Relaxed structures from a DFT study of an adlayer of NO on Al/Ru-terminated RuAl(110)

They can include metastable forms and reference structures, such as a clean host or a free molecule. Learned potentials proposed many of the starting structures, and made any amorphous part.

A slab (Al32N16O16Ru32), relaxed in rev-vdW-DF2 with the first 32 atoms held:
96
Lattice="10.3674 0 0 -3.4558 9.7744 0 0 0 22.5" pbc="T T F"
Ru 0.864 1.222 6
Al 3.456 1.222 6
Ru 6.048 1.222 6
Al 8.639 1.222 6
Al 0 3.665 6
Ru 2.592 3.665 6
Al 5.184 3.665 6
Ru 7.776 3.665 6
Ru -0.864 6.109 6
Al 1.728 6.109 6
Ru 4.32 6.109 6
Al 6.912 6.109 6
Al -1.728 8.553 6
Ru 0.864 8.553 6
Al 3.456 8.553 6
Ru 6.048 8.553 6
Al 0 0 8.116
Ru 2.592 0 8.116
Al 5.184 0 8.116
Ru 7.776 0 8.116
Ru -0.864 2.444 8.116
Al 1.728 2.444 8.116
Ru 4.32 2.444 8.116
Al 6.912 2.444 8.116
Al -1.728 4.887 8.116
Ru 0.864 4.887 8.116
Al 3.456 4.887 8.116
Ru 6.048 4.887 8.116
Ru -2.592 7.331 8.116
Al 0 7.331 8.116
Ru 2.592 7.331 8.116
Al 5.184 7.331 8.116
Al 3.452 1.224 10.166
Al 8.636 1.224 10.166
Al 0.007 3.66 10.169
Al 5.191 3.661 10.168
Al 1.725 6.111 10.166
Al 6.908 6.111 10.166
Al -1.721 8.547 10.169
Al 3.463 8.548 10.168
Ru 0.858 1.21 10.285
Ru 6.042 1.211 10.285
Ru 2.6 3.675 10.285
Ru 7.784 3.674 10.285
Ru -0.87 6.097 10.285
Ru 4.314 6.098 10.285
Ru 0.872 8.562 10.285
Ru 6.056 8.561 10.285
Al 1.755 2.424 12.216
Al 6.94 2.424 12.219
Al 0.027 7.311 12.216
Al 5.212 7.311 12.219
Al -1.693 4.86 12.306
Al 3.489 4.864 12.305
Al -3.421 9.748 12.306
Al 1.761 9.752 12.305
Ru -0.793 2.421 12.487
Ru 4.39 2.425 12.486
Ru 0.906 4.827 12.487
Ru 6.09 4.827 12.486
Ru -2.521 7.308 12.487
Ru 2.662 7.313 12.486
Ru -0.821 9.713 12.487
Ru 4.362 9.715 12.486
N 2.721 1.744 13.748
N 7.911 1.734 13.748
N 0.993 6.631 13.748
N 6.183 6.621 13.748
N -0.473 3.997 13.803
N 4.704 4.006 13.802
N -2.201 8.884 13.803
N 2.976 8.894 13.802
N 0.22 1.4 13.877
N 5.407 1.418 13.878
N 2.202 4.218 13.879
N 7.383 4.196 13.875
N -1.508 6.288 13.877
N 3.679 6.305 13.878
N 0.474 9.106 13.879
N 5.654 9.082 13.876
O 2.775 1.706 14.964
O 7.963 1.696 14.964
O -0.463 3.989 15.003
O 4.716 3.999 15.002
O 1.047 6.593 14.964
O 6.235 6.584 14.964
O -2.191 8.876 15.003
O 2.988 8.886 15.002
O 0.276 1.45 15.061
O 5.464 1.467 15.062
O 2.175 4.148 15.063
O 7.355 4.126 15.059
O -1.451 6.338 15.061
O 3.736 6.354 15.061
O 0.447 9.035 15.063
O 5.626 9.013 15.059

A slab (Al32N16O16Ru32), relaxed in rev-vdW-DF2 with the first 32 atoms held:
96
Lattice="10.3674 0 0 -3.4558 9.7744 0 0 0 22.5" pbc="T T F"
Ru 0.864 1.222 6
Al 3.456 1.222 6
Ru 6.048 1.222 6
Al 8.639 1.222 6
Al 0 3.665 6
Ru 2.592 3.665 6
Al 5.184 3.665 6
Ru 7.776 3.665 6
Ru -0.864 6.109 6
Al 1.728 6.109 6
Ru 4.32 6.109 6
Al 6.912 6.109 6
Al -1.728 8.553 6
Ru 0.864 8.553 6
Al 3.456 8.553 6
Ru 6.048 8.553 6
Al 0 0 8.116
Ru 2.592 0 8.116
Al 5.184 0 8.116
Ru 7.776 0 8.116
Ru -0.864 2.444 8.116
Al 1.728 2.444 8.116
Ru 4.32 2.444 8.116
Al 6.912 2.444 8.116
Al -1.728 4.887 8.116
Ru 0.864 4.887 8.116
Al 3.456 4.887 8.116
Ru 6.048 4.887 8.116
Ru -2.592 7.331 8.116
Al 0 7.331 8.116
Ru 2.592 7.331 8.116
Al 5.184 7.331 8.116
Al 3.453 1.221 10.167
Al 8.637 1.222 10.167
Al 0.001 3.678 10.175
Al 5.185 3.678 10.175
Al 1.728 6.11 10.178
Al 6.912 6.11 10.178
Al -1.729 8.542 10.175
Al 3.455 8.542 10.175
Ru 0.861 1.222 10.3
Ru 6.044 1.222 10.3
Ru 2.6 3.662 10.274
Ru 7.783 3.662 10.274
Ru -0.863 6.109 10.265
Ru 4.32 6.11 10.265
Ru 0.857 8.557 10.275
Ru 6.041 8.557 10.275
Al 1.683 2.489 12.262
Al 6.868 2.489 12.262
Al -1.719 4.914 12.321
Al 3.465 4.913 12.321
Al -0.007 7.306 12.321
Al 5.176 7.306 12.321
Al -3.411 9.732 12.271
Al 1.773 9.731 12.271
Ru 0.889 4.895 12.442
Ru 6.073 4.895 12.441
Ru 2.569 7.326 12.442
Ru 7.753 7.326 12.441
Ru 4.289 2.465 12.482
Ru 9.472 2.465 12.482
Ru -0.827 9.759 12.481
Ru 4.357 9.759 12.481
N 8.014 2.549 13.868
N 2.831 2.55 13.867
N 0.599 9.666 13.876
N 5.783 9.666 13.876
N 1.44 0.151 13.962
N 6.623 0.15 13.962
N 0.252 2.303 13.979
N 5.436 2.304 13.979
N 1.168 4.816 14.216
N 6.353 4.815 14.215
N 2.292 7.406 14.216
N 7.475 7.407 14.216
N -1.271 5.327 14.263
N 3.912 5.326 14.263
N -0.453 6.892 14.264
N 4.73 6.891 14.265
O 1.433 0.092 15.139
O 6.616 0.092 15.139
O 2.861 2.449 15.06
O 8.045 2.449 15.061
O 0.575 9.767 15.068
O 5.759 9.767 15.068
O 0.276 2.365 15.153
O 5.459 2.365 15.153
O 1.248 4.793 15.376
O 6.433 4.793 15.375
O -1.365 4.961 15.388
O 3.819 4.959 15.389
O -0.36 7.255 15.39
O 4.825 7.254 15.391
O 2.214 7.43 15.376
O 7.397 7.431 15.375

A slab (Al32N16O16Ru32), relaxed in rev-vdW-DF2 with the first 32 atoms held:
96
Lattice="10.3674 0 0 -3.4558 9.7744 0 0 0 22.5" pbc="T T F"
Ru 0.864 1.222 6
Al 3.456 1.222 6
Ru 6.048 1.222 6
Al 8.639 1.222 6
Al 0 3.665 6
Ru 2.592 3.665 6
Al 5.184 3.665 6
Ru 7.776 3.665 6
Ru -0.864 6.109 6
Al 1.728 6.109 6
Ru 4.32 6.109 6
Al 6.912 6.109 6
Al -1.728 8.553 6
Ru 0.864 8.553 6
Al 3.456 8.553 6
Ru 6.048 8.553 6
Al 0 0 8.116
Ru 2.592 0 8.116
Al 5.184 0 8.116
Ru 7.776 0 8.116
Ru -0.864 2.444 8.116
Al 1.728 2.444 8.116
Ru 4.32 2.444 8.116
Al 6.912 2.444 8.116
Al -1.728 4.887 8.116
Ru 0.864 4.887 8.116
Al 3.456 4.887 8.116
Ru 6.048 4.887 8.116
Ru -2.592 7.331 8.116
Al 0 7.331 8.116
Ru 2.592 7.331 8.116
Al 5.184 7.331 8.116
Al 3.452 1.223 10.169
Al 8.636 1.223 10.169
Al -0.003 3.667 10.169
Al 5.18 3.667 10.169
Al 1.725 6.11 10.169
Al 6.908 6.11 10.169
Al -1.731 8.554 10.169
Al 3.452 8.554 10.169
Ru 0.861 1.223 10.288
Ru 6.044 1.223 10.288
Ru 2.589 3.666 10.288
Ru 7.772 3.667 10.288
Ru -0.867 6.11 10.288
Ru 4.316 6.11 10.288
Ru 0.861 8.554 10.288
Ru 6.044 8.554 10.288
Al 5.178 0.003 12.265
Al 10.361 0.003 12.266
Al 1.722 2.446 12.266
Al 6.906 2.447 12.265
Al 3.45 4.89 12.265
Al 8.634 4.891 12.265
Al -0.006 7.334 12.265
Al 5.178 7.334 12.265
Ru 2.586 0.002 12.48
Ru 7.769 0.002 12.48
Ru 4.314 2.446 12.48
Ru 9.497 2.446 12.48
Ru 0.858 4.89 12.48
Ru 6.041 4.889 12.48
Ru 2.586 7.333 12.48
Ru 7.769 7.333 12.48
N 1.239 0.032 13.911
N 6.423 0.031 13.911
N 0.478 2.419 13.911
N 5.661 2.418 13.911
N 2.968 2.477 13.912
N 8.151 2.477 13.912
N -0.489 4.921 13.912
N 2.204 4.862 13.911
N 4.695 4.92 13.912
N 7.388 4.863 13.911
N -1.251 7.306 13.911
N 3.933 7.306 13.911
N 1.239 7.363 13.911
N 6.423 7.364 13.912
N 0.476 9.75 13.911
N 5.66 9.75 13.911
O 3.931 0.052 15.096
O 9.114 0.052 15.097
O 2.969 2.4 15.097
O 8.154 2.401 15.097
O 0.475 2.495 15.096
O 5.66 2.495 15.097
O -0.488 4.843 15.097
O 4.696 4.843 15.097
O 2.203 4.938 15.097
O 7.386 4.939 15.097
O 1.241 7.287 15.097
O 6.425 7.288 15.097
O -1.252 7.382 15.096
O 3.931 7.382 15.096
O -2.216 9.731 15.097
O 2.968 9.73 15.097

A slab (Al32N16O16Ru32), relaxed in rev-vdW-DF2 with the first 32 atoms held:
96
Lattice="10.3674 0 0 -3.4558 9.7744 0 0 0 22.5" pbc="T T F"
Ru 0.864 1.222 6
Al 3.456 1.222 6
Ru 6.048 1.222 6
Al 8.639 1.222 6
Al 0 3.665 6
Ru 2.592 3.665 6
Al 5.184 3.665 6
Ru 7.776 3.665 6
Ru -0.864 6.109 6
Al 1.728 6.109 6
Ru 4.32 6.109 6
Al 6.912 6.109 6
Al -1.728 8.553 6
Ru 0.864 8.553 6
Al 3.456 8.553 6
Ru 6.048 8.553 6
Al 0 0 8.116
Ru 2.592 0 8.116
Al 5.184 0 8.116
Ru 7.776 0 8.116
Ru -0.864 2.444 8.116
Al 1.728 2.444 8.116
Ru 4.32 2.444 8.116
Al 6.912 2.444 8.116
Al -1.728 4.887 8.116
Ru 0.864 4.887 8.116
Al 3.456 4.887 8.116
Ru 6.048 4.887 8.116
Ru -2.592 7.331 8.116
Al 0 7.331 8.116
Ru 2.592 7.331 8.116
Al 5.184 7.331 8.116
Al 3.473 1.226 10.167
Al 8.656 1.226 10.167
Al 0.005 3.675 10.175
Al 5.189 3.675 10.175
Al 1.722 6.106 10.179
Al 6.905 6.106 10.179
Al -1.736 8.536 10.175
Al 3.448 8.536 10.175
Ru 0.886 1.219 10.298
Ru 6.07 1.219 10.298
Ru 2.601 3.657 10.278
Ru 7.785 3.657 10.278
Ru -0.871 6.107 10.268
Ru 4.313 6.107 10.268
Ru 0.845 8.556 10.272
Ru 6.028 8.556 10.272
Al -3.419 9.723 12.226
Al 1.764 9.723 12.226
Al 1.685 2.48 12.29
Al 6.869 2.48 12.29
Al -1.727 4.91 12.322
Al 3.457 4.91 12.322
Al -0.018 7.306 12.319
Al 5.166 7.306 12.319
Ru 0.879 4.885 12.446
Ru 6.062 4.885 12.446
Ru 2.554 7.319 12.445
Ru 7.738 7.319 12.445
Ru 4.268 2.444 12.48
Ru 9.452 2.444 12.48
Ru -0.855 9.743 12.495
Ru 4.329 9.743 12.495
N 0.722 9.69 13.85
N 5.905 9.69 13.85
N 0.392 2.271 13.915
N 5.576 2.271 13.914
N 2.938 2.566 13.907
N 8.121 2.566 13.907
N 1.625 0.095 14.055
N 6.808 0.096 14.055
N 1.138 4.802 14.222
N 6.321 4.802 14.222
N 2.262 7.397 14.218
N 7.446 7.397 14.218
N -1.294 5.335 14.269
N 3.89 5.335 14.269
N -0.476 6.895 14.254
N 4.708 6.895 14.254
O 4.135 0.018 15.047
O 9.318 0.018 15.047
O 0.354 2.306 15.101
O 5.538 2.306 15.101
O 2.937 2.465 15.093
O 8.121 2.465 15.093
O 1.547 0.032 15.215
O 6.731 0.032 15.215
O 1.208 4.766 15.382
O 6.392 4.766 15.381
O -1.397 4.986 15.399
O 3.787 4.986 15.399
O -0.382 7.275 15.376
O 4.801 7.275 15.376
O 2.18 7.411 15.378
O 7.364 7.411 15.378
